{"compound": "amorphous Ge37As17Se46", "method": "r2SCAN with HSE06's shift", "remark": "a learned potential made the glass; this method failed a lab check: Tauc gap, between like materials", "calculated Tauc gap [eV]": 1.09}
{"compound": "amorphous Sb28Ga19Te53", "method": "r2SCAN with HSE06's shift", "remark": "a learned potential made the glass", "refractive index at 1550 nm": 4.341}
{"compound": "amorphous Ga68In32 oxide", "method": "r2SCAN with HSE06's shift", "remark": "a learned potential made the glass", "refractive index at 633 nm": 1.977}
{"compound": "glassy TiO2–SiO2–Nb2O5 (43.5 mol% TiO2, 38.8 mol% SiO2, 17.6 mol% Nb2O5)", "method": "r²SCAN", "remark": "a learned potential made the glass", "static dielectric constant": 13.9}
{"compound": "melt-quenched amorphous GeSeS (atomic ratio Ge:Se:S = 5:16:79)", "method": "r2SCAN+rVV10", "remark": "a learned potential made the glass", "density [g/cm³]": 2.461, "Young's modulus [GPa]": 9.49, "mean coordination": 2.10, "mean bond length [Å]": 2.141, "formation energy [eV/atom]": 0.0393}
{"compound": "amorphous Y51Hf38Ta11 oxide", "method": "r2SCAN+rVV10", "remark": "a learned potential made the glass", "density [g/cm³]": 7.134, "Young's modulus [GPa]": 120, "mean coordination of the cations": 6.32, "mean bond length [Å]": 2.194, "formation energy [eV/atom]": -3.72}
{"compound": "amorphous Si55Ta45 oxynitride with 39% N", "method": "a learned potential", "density [g/cm³]": 5.153, "number density [atoms/nm³]": 70.91, "mean coordination of the cations": 4.513}
{"compound": "melt-quenched amorphous GeTeSe (atomic ratio Ge:Te:Se = 34:53:13)", "method": "r2SCAN+rVV10", "remark": "a learned potential made the glass", "density [g/cm³]": 5.242, "Young's modulus [GPa]": 23.4, "mean coordination": 2.73, "mean bond length [Å]": 2.615, "formation energy [eV/atom]": 0.00815}
{"compound": "glassy SiO2–Al2O3–CaO (67.1 mol% SiO2, 17.6 mol% Al2O3, 15.3 mol% CaO)", "method": "r2SCAN+rVV10", "remark": "a learned potential made the glass", "density [g/cm³]": 2.613, "Young's modulus [GPa]": 76.8, "mean coordination of the cations": 4.39, "mean bond length [Å]": 1.828, "formation energy [eV/atom]": -3.09}
{"compound": "melt-quenched amorphous Ti16.7Zr10.7Hf6O66.7", "method": "r2SCAN with HSE06's shift", "remark": "a learned potential made the glass", "calculated Tauc gap [eV]": 4.26, "refractive index at 633 nm": 2.274}
{"compound": "melt-quenched amorphous Si13.4Al13.1Y10.8O62.7", "method": "r²SCAN", "remark": "a learned potential made the glass", "static dielectric constant": 9.30}
{"compound": "melt-quenched amorphous La20.8Y13.2Sc6O60", "method": "r2SCAN with HSE06's shift", "remark": "a learned potential made the glass", "calculated Tauc gap [eV]": 5.13, "refractive index at 633 nm": 2.059}
{"compound": "melt-quenched amorphous Si26.3Ge7O66.7", "method": "r²SCAN", "remark": "a learned potential made the glass", "static dielectric constant": 4.20}
{"compound": "amorphous Si75Sr25 oxynitride with 67% N", "method": "r²SCAN", "remark": "a learned potential made the glass", "static dielectric constant": 9.62}
{"compound": "melt-quenched amorphous Hf10.4Zr10.4Al7Ta5.7O66.4", "method": "r2SCAN+rVV10", "remark": "a learned potential made the glass", "density [g/cm³]": 6.975, "Young's modulus [GPa]": 132, "mean coordination of the cations": 6.03, "mean bond length [Å]": 2.051, "formation energy [eV/atom]": -3.47}
{"compound": "amorphous Ge40As22Te38", "method": "r2SCAN with HSE06's shift", "remark": "a learned potential made the glass; this method failed a lab check: Tauc gap, between like materials", "calculated Tauc gap [eV]": 0.501}
{"compound": "melt-quenched amorphous Hf18.8Sc8.7Zr7.3O65.2", "method": "r2SCAN+rVV10", "remark": "a learned potential made the glass", "density [g/cm³]": 7.432, "Young's modulus [GPa]": 144, "mean coordination of the cations": 6.41, "mean bond length [Å]": 2.115, "formation energy [eV/atom]": -3.74}
{"compound": "amorphous Ge20In16Se64", "method": "r2SCAN with HSE06's shift", "remark": "a learned potential made the glass", "refractive index at 1550 nm": 2.636}
{"compound": "melt-quenched amorphous GeS (atomic ratio Ge:S = 38:62)", "method": "r2SCAN with HSE06's shift", "remark": "a learned potential made the glass", "refractive index at 1550 nm": 2.286}
{"compound": "melt-quenched amorphous Si36.7O43N20.3", "method": "r2SCAN+rVV10", "remark": "a learned potential made the glass", "density [g/cm³]": 2.575, "Young's modulus [GPa]": 124, "mean coordination of the cations": 4.00, "mean bond length [Å]": 1.670, "formation energy [eV/atom]": -2.24}
{"compound": "melt-quenched amorphous Nb11.9Te19.4O68.7", "method": "r2SCAN with HSE06's shift", "remark": "a learned potential made the glass", "calculated Tauc gap [eV]": 3.59, "refractive index at 633 nm": 2.156}
{"compound": "melt-quenched amorphous Ge23.9Ta5.1Zn5.1O65.8", "method": "r²SCAN", "remark": "a learned potential made the glass", "static dielectric constant": 8.42}
{"compound": "melt-quenched amorphous Ge2Te3", "method": "r2SCAN with HSE06's shift", "remark": "a learned potential made the glass", "refractive index at 1550 nm": 4.795}
{"compound": "melt-quenched amorphous GeAsTeSe (atomic ratio Ge:As:Te:Se = 8:27:14.9:50)", "method": "r2SCAN+D3", "remark": "a learned potential made the glass", "formation energy [eV/atom]": -0.0331}